Task: estimate the PBE0-D3(BJ) result for the gas-phase reaction Zn(OiPr)2 + NH3 → Zn(NH2)(OiPr) + iPrOH.
Answer: magnitude of the imaginary vibrational frequency at the first-order saddle point 1078 cm⁻¹, transition-state N-H bond length (bond being broken) 1.311 Å, transition-state Zn-O bond length (bond being broken) 2.038 Å, O-H distance of the forming bond at the TS 1.197 Å and Zn-N distance of the forming bond at the TS 1.953 Å

Task: estimate the PBE0-D3(BJ) result for the gas-phase reaction Al(OiPr)3 → Al(OH)(OiPr)2 + propene.
Answer: magnitude of the imaginary vibrational frequency at the first-order saddle point 1826 cm⁻¹, transition-state C-H bond length (bond being broken) 1.327 Å, transition-state O-C bond length (bond being broken) 1.999 Å and O-H distance of the forming bond at the TS 1.316 Å

Q: What does PBE0-D3(BJ) give for the gas-phase reaction InH2(NiPr2) → InH3 + iPrN=CMe2?
A: The magnitude of the imaginary vibrational frequency at the first-order saddle point is 808 cm⁻¹, the transition-state C-H bond length (bond being broken) is 1.615 Å, the transition-state In-N bond length (bond being broken) is 2.257 Å and the In-H distance of the forming bond at the TS is 1.889 Å.

Task: estimate the PBE0-D3(BJ) result for the gas-phase reaction Ta(nPr)Cl4 → TaHCl4 + propene.
Answer: magnitude of the imaginary vibrational frequency at the first-order saddle point 232 cm⁻¹, transition-state C-H bond length (bond being broken) 1.785 Å, transition-state Ta-C bond length (bond being broken) 2.456 Å and Ta-H distance of the forming bond at the TS 1.775 Å

Task: estimate the PBE0-D3(BJ) result for the gas-phase reaction Hf(iPr)Cl3 → HfHCl3 + propene.
Answer: magnitude of the imaginary vibrational frequency at the first-order saddle point 235 cm⁻¹, transition-state C-H bond length (bond being broken) 1.798 Å, transition-state Hf-C bond length (bond being broken) 2.503 Å and Hf-H distance of the forming bond at the TS 1.842 Å

Q: What does PBE0-D3(BJ) give for the gas-phase reaction VMe4 + NH3 → VMe3(NH2) + CH4?
A: The magnitude of the imaginary vibrational frequency at the first-order saddle point is 1342 cm⁻¹, the transition-state N-H bond length (bond being broken) is 1.302 Å, the transition-state V-C bond length (bond being broken) is 2.282 Å, the C-H distance of the forming bond at the TS is 1.396 Å and the V-N distance of the forming bond at the TS is 2.025 Å.

Q: What does PBE0-D3(BJ) give for the gas-phase reaction SiPh(OMe)3 + H2O → SiPh(OH)(OMe)2 + MeOH?
A: The magnitude of the imaginary vibrational frequency at the first-order saddle point is 773 cm⁻¹, the transition-state O-H bond length (bond being broken) is 1.292 Å, the transition-state Si-O bond length (bond being broken) is 1.856 Å, the O-H distance of the forming bond at the TS is 1.122 Å and the Si-O distance of the forming bond at the TS is 1.879 Å.

Q: What does PBE0-D3(BJ) give for the gas-phase reaction GaMe2(StBu) → GaMe2(SH) + Me2C=CH2?
A: The magnitude of the imaginary vibrational frequency at the first-order saddle point is 852 cm⁻¹, the transition-state C-H bond length (bond being broken) is 1.216 Å, the transition-state S-C bond length (bond being broken) is 2.852 Å and the S-H distance of the forming bond at the TS is 1.896 Å.

Task: estimate the PBE0-D3(BJ) result for the gas-phase reaction SiF3(NEt2) → SiF3(NHEt) + C2H4.
Answer: magnitude of the imaginary vibrational frequency at the first-order saddle point 2088 cm⁻¹, transition-state C-H bond length (bond being broken) 1.415 Å, transition-state N-C bond length (bond being broken) 1.982 Å and N-H distance of the forming bond at the TS 1.336 Å

Q: What does PBE0-D3(BJ) give for the gas-phase reaction SiHMe(OEt)2 + H2O → SiHMe(OH)(OEt) + EtOH?
A: The magnitude of the imaginary vibrational frequency at the first-order saddle point is 688 cm⁻¹, the transition-state O-H bond length (bond being broken) is 1.342 Å, the transition-state Si-O bond length (bond being broken) is 1.841 Å, the O-H distance of the forming bond at the TS is 1.095 Å and the Si-O distance of the forming bond at the TS is 1.922 Å.

Q: What does PBE0-D3(BJ) give for the gas-phase reaction Zr(OMe)4 + H2O → Zr(OH)(OMe)3 + MeOH?
A: The magnitude of the imaginary vibrational frequency at the first-order saddle point is 771 cm⁻¹, the transition-state O-H bond length (bond being broken) is 1.214 Å, the transition-state Zr-O bond length (bond being broken) is 2.187 Å, the O-H distance of the forming bond at the TS is 1.184 Å and the Zr-O distance of the forming bond at the TS is 2.224 Å.

Q: What does PBE0-D3(BJ) give for the gas-phase reaction Al(CH3CH(CH2)CH3)F2 → Al(CH3)F2 + CH3CHCH2?
A: The abs(ν_imag) at the TS is 474 cm⁻¹, the C···C distance in the TS, breaking bond is 2.18 Å, the breaking Al-C bond distance at the TS is 1.999 Å and the length of the forming Al-C bond in the transition state is 2.064 Å.

Q: What does PBE0-D3(BJ) give for the gas-phase reaction AlH2(NHMe) → AlH + MeNH2?
A: The magnitude of the imaginary vibrational frequency at the first-order saddle point is 1429 cm⁻¹, the transition-state Al-H bond length (bond being broken) is 1.703 Å, the transition-state Al-N bond length (bond being broken) is 1.896 Å and the N-H distance of the forming bond at the TS is 1.465 Å.

Task: estimate the ωB97M-V result for the gas-phase reaction Cu(thd)2 + HF → CuF(thd) + Hthd (thd: 2,2,6,6-tetramethyl-3,5-heptanedionato).
Answer: magnitude of the imaginary vibrational frequency at the first-order saddle point 85 cm⁻¹, transition-state F-H bond length (bond being broken) 1.053 Å, transition-state Cu-O bond length (bond being broken) 2.597 Å, O-H distance of the forming bond at the TS 1.311 Å and Cu-F distance of the forming bond at the TS 2.021 Å

Q: What does PBE0-D3(BJ) give for the gas-phase reaction Se(OMe)2 → SeH(OMe) + HCHO?
A: The magnitude of the imaginary vibrational frequency at the first-order saddle point is 461 cm⁻¹, the transition-state C-H bond length (bond being broken) is 1.315 Å, the transition-state Se-O bond length (bond being broken) is 2.204 Å and the Se-H distance of the forming bond at the TS is 1.775 Å.

Task: estimate the PBE0-D3(BJ) result for the gas-phase reaction AlMe2(nPr) → AlHMe2 + propene.
Answer: magnitude of the imaginary vibrational frequency at the first-order saddle point 614 cm⁻¹, transition-state C-H bond length (bond being broken) 1.751 Å, transition-state Al-C bond length (bond being broken) 2.137 Å and Al-H distance of the forming bond at the TS 1.669 Å

Task: estimate the PBE0-D3(BJ) result for the gas-phase reaction Al(CH3)3 → Al(CH2)(CH3) + CH4.
Answer: abs(ν_imag) at the TS 1344 cm⁻¹, breaking C-H bond distance at the TS 1.65 Å, breaking Al-C bond distance at the TS 2.191 Å and length of the forming C-H bond in the transition state 1.356 Å

Task: estimate the PBE0-D3(BJ) result for the gas-phase reaction Sn(dmap)2 + H2O → Sn(OH)(dmap) + Hdmap (dmap: 1-dimethylamino-2-propoxo).
Answer: magnitude of the imaginary vibrational frequency at the first-order saddle point 224 cm⁻¹, transition-state O-H bond length (bond being broken) 1.314 Å, transition-state Sn-O bond length (bond being broken) 2.487 Å, O-H distance of the forming bond at the TS 1.092 Å and Sn-O distance of the forming bond at the TS 2.380 Å

Q: What does PBE0-D3(BJ) give for the gas-phase reaction InMe2(NHEt) → InHMe2 + HN=CHMe?
A: The magnitude of the imaginary vibrational frequency at the first-order saddle point is 705 cm⁻¹, the transition-state C-H bond length (bond being broken) is 1.697 Å, the transition-state In-N bond length (bond being broken) is 2.292 Å and the In-H distance of the forming bond at the TS is 1.903 Å.

Q: What does PBE0-D3(BJ) give for the gas-phase reaction InCl3 + H2S → InCl2(SH) + HCl?
A: The magnitude of the imaginary vibrational frequency at the first-order saddle point is 328 cm⁻¹, the transition-state S-H bond length (bond being broken) is 1.796 Å, the transition-state In-Cl bond length (bond being broken) is 2.628 Å, the Cl-H distance of the forming bond at the TS is 1.471 Å and the In-S distance of the forming bond at the TS is 2.483 Å.

Q: What does PBE0-D3(BJ) give for the gas-phase reaction Se(OEt)2 + NH3 → Se(NH2)(OEt) + EtOH?
A: The magnitude of the imaginary vibrational frequency at the first-order saddle point is 184 cm⁻¹, the transition-state N-H bond length (bond being broken) is 1.536 Å, the transition-state Se-O bond length (bond being broken) is 2.152 Å, the O-H distance of the forming bond at the TS is 1.031 Å and the Se-N distance of the forming bond at the TS is 2.051 Å.

Q: What does PBE0-D3(BJ) give for the gas-phase reaction GaCl2(NEt2) → GaHCl2 + EtN=CHMe?
A: The magnitude of the imaginary vibrational frequency at the first-order saddle point is 734 cm⁻¹, the transition-state C-H bond length (bond being broken) is 1.646 Å, the transition-state Ga-N bond length (bond being broken) is 1.967 Å and the Ga-H distance of the forming bond at the TS is 1.698 Å.

Q: What does PBE0-D3(BJ) give for the gas-phase reaction Ti(NMe2)3(O2CH) → TiH(NMe2)3 + CO2?
A: The magnitude of the imaginary vibrational frequency at the first-order saddle point is 264 cm⁻¹, the transition-state C-H bond length (bond being broken) is 1.867 Å, the transition-state Ti-O bond length (bond being broken) is 2.580 Å and the Ti-H distance of the forming bond at the TS is 1.787 Å.

Task: estimate the PBE0-D3(BJ) result for the gas-phase reaction GaH2(OtBu) → GaH + tBuOH.
Answer: magnitude of the imaginary vibrational frequency at the first-order saddle point 1458 cm⁻¹, transition-state Ga-H bond length (bond being broken) 1.643 Å, transition-state Ga-O bond length (bond being broken) 1.974 Å and O-H distance of the forming bond at the TS 1.393 Å